{"formula": "Hf3GaC2", "sg": "P63/mmc", "xc": "TPSS", "density of electronic states g(E) within roughly 0.4 eV on either side of the Fermi level [states/eV per atom]": 0.241}
{"formula": "S8Ti5Zr", "sg": "Cmmm", "case": "under uniaxial strain of -3% in the [001] direction", "xc": "optB88-vdW", "density of electronic states g(E) within roughly 0.4 eV on either side of the Fermi level [states/eV per atom]": 0.745}